[HSE06 hybrid DFT] amorphous Hf2Si2O5N2, interstitial Cu, mean over sites (remark: this method failed its lab check in oxides; a learned potential made the glass): effective correlation energy U for charge state +1 = 2.37 eV, effective correlation energy U for charge state 0 = -0.19 eV
[r2SCAN+rVV10] amorphous Si83Zr9Al8 oxide (remark: a learned potential made the glass; the cells have voids; this method failed its lab check; its conductivities tend to be low): Allen–Feldman thermal conductivity κAF at T = 100 K = 0.403 W/mK, Allen–Feldman thermal conductivity κAF at T = 150 K = 0.553 W/mK, Allen–Feldman thermal conductivity κAF at T = 200 K = 0.658 W/mK, Allen–Feldman thermal conductivity κAF at T = 250 K = 0.735 W/mK, Allen–Feldman thermal conductivity κAF at T = 400 K = 0.874 W/mK, Allen–Feldman thermal conductivity κAF at T = 500 K = 0.925 W/mK